LDA predicts that a neutral N vacancy in Sc$_5$Zn$_6$N$_9$ in R$\bar{3}$m, rhombohedral has a ΔM$_{tot}$ per vacancy of 0.00 μ_B.
HSE predicts that a neutral O vacancy in GaPaO4 in I41/a has a ΔM$_{tot}$ per vacancy of 0.00 μ_B.
r²SCAN gives a neutral N vacancy in Na$_3$BN$_2$ in P2$_1$/c, monoclinic a ΔM$_{tot}$ per vacancy of 0.00 μ_B.
r²SCAN+rVV10 gives a neutral Zn vacancy in Zn4Be16Se19 in I-4 a ΔM$_{tot}$ per vacancy of 1.91 μ_B.
HSE predicts that a neutral O vacancy in LaIn$_3$B$_4$O$_{12}$ in R$\bar{3}$, rhombohedral has a ΔM$_{tot}$ per vacancy of 0.00 μ_B.
r²SCAN predicts that a neutral O vacancy in RhFe$_6$NiSr$_8$O$_{24}$ in Pm$\bar{3}$m, cubic has a ΔM$_{tot}$ per vacancy of 0.09 μ_B.
r²SCAN+rVV10 gives a neutral O vacancy in HfPdBa$_2$O$_6$ in Fm$\bar{3}$m, cubic a ΔM$_{tot}$ per vacancy of 0.00 μ_B.
r²SCAN+rVV10 predicts that a neutral As vacancy (VAs) in GaAsS4 in I-4 has a ΔM$_{tot}$ per vacancy of 1 μ_B.